DFT results

According to HSE06+D3(BJ), ZrMoS4 in Pm (+3% biaxial strain in the (001) plane) has an average volume per atom of 19 A^3/atom.
According to DFT-HSE06, La2InSi in Fm-3m (remark: doubtful: it includes the strain energy of another functional's geometry) has an enthalpy of formation of -0.5 eV atom⁻¹.
According to PET-OMAD-S (machine-learned potential), tetragonal MgRu2Al3 in P4/mmm, no. 123 has a lowest ω_opt(Γ) (< 0 if imaginary) of 111.1 cm-1.
At the DFT-HSE06 level, tetragonal magnesium boron nitride (Mg3BN3) in P4/mmm, no. 123 (at 16 GPa) shows a computed lowest direct band-gap energy E_dir of 1.494 eV.
According to MACE-MPA-0 (machine-learned potential), TaMo2Mn in Immm has a Voigt–Reuss–Hill shear modulus of 86.46 GPa, a polycrystalline Young's modulus (Hill) of 232.9 GPa, a Poisson's ratio (Voigt–Reuss–Hill average) of 0.347, an isotropic aggregate V_P of 5.634 km/s, an aggregate shear-wave velocity V_S of 2.728 km/s and a Debye temperature from elastic wave velocities of 367.8 K.
According to DFT-r2SCAN, triclinic Al4S2Te3Se in P1, no. 1 (remark: doubtful) has a harmonic mean of the directional hole effective masses of 0.681 m0.
At the DFT-PBEsol level, cubic barium aluminum tantalate (Ba2AlTaO6) in Fm-3m, no. 225 (at 8 GPa) shows a low-frequency dielectric constant of 19.
At the DFT-PBEsol level, hexagonal cobalt monosilicide (CoSi) in P63/mmc, no. 194 shows a lowest ω_opt(Γ) (< 0 if imaginary) of 224.5 cm-1.
At the DFT-HSE06 level, BaCa2SeO6 in R-3 (-2% biaxial strain in the (0001) plane) (remark: without LO-TO splitting) shows a highest-frequency Γ mode without LO–TO splitting of 742 cm-1.
According to SOGGA11, monoclinic Nb2Mo4IrAl in Pm, no. 6 has an enthalpy of formation of -0.3 eV atom⁻¹.
According to DFT-PBEsol, tetragonal YCuMnGe2 in I-4m2, no. 119 (+1.5% uniaxial strain along [110]) has an average volume per atom of 17 A^3/atom.
According to PET-OMAD-S (machine-learned potential), Sc2AlN3 in P2/m has an enthalpy of formation of -1.8 eV atom⁻¹.
According to rVV10, triclinic AsF4 in P1, no. 1 has a distance from arsenic to the furthest atom in its first coordination sphere of 1.944 angstrom.
At the DFT-r2SCAN level, orthorhombic CaLaIrCu in Amm2, no. 38 (remark: without LO-TO splitting) shows a highest-frequency Γ mode without LO–TO splitting of 184 cm-1.
At the r2SCAN+rVV10 level, tetragonal SrRhGe2Si in I4mm, no. 107 shows an electronic density of states near the Fermi level (within about 0.2 eV) of 0.340 states/eV per atom.
At the DFT-r2SCAN level, tetragonal LaAu2ZnAl in I-4m2, no. 119 shows an average volume per atom of 21 A^3/atom.
At the PET-MAD-S 1.6 (machine-learned potential) level, rhombohedral NaRhSe2 in R-3m, no. 166 shows a bulk modulus B of 57 GPa.
At the rev-vdW-DF2 level, rhombohedral Cd4SSe2Te in R3m, no. 160 shows a computed VBM–CBM gap of 0.0 eV.
At the DFT-r2SCAN level, Li2HgGeS2Te2 in C2 (remark: doubtful) shows a harmonic mean of the directional hole effective masses of 0.530 m0.
According to DFT-PBEsol, CoBiTe in Pmn21 has an average volume per atom of 22 A^3/atom.
According to SCAN, BeZn2STe2 in P63mc has an electron band mass of 0.18 m0.
According to r2SCAN+D3(BJ), monoclinic Bi2SSeCl2 in Cm, no. 8 has an average volume per atom of 29 A^3/atom.
According to DFT-PBEsol, tetragonal Cs2LiOCl in P4/mmm, no. 123 (remark: without LO-TO splitting) has a highest-frequency Γ mode without LO–TO splitting of 619 cm-1.
At the SevenNet-l3i5 (machine-learned potential) level, Cu3Au-type NbIr3 (+0.75% biaxial strain in the (001) plane) shows an E(ε) − E(0) of 1.914 meV/atom and a half-trace of the in-plane stress tensor (compression negative) of 2.647 GPa.